First-principles data

Ga2Se5Si (100) surface (space group #20); r²SCAN+rVV10; IP 5.51 eV
BCTa2 (space group #63); r2SCAN; compression modulus 301 GPa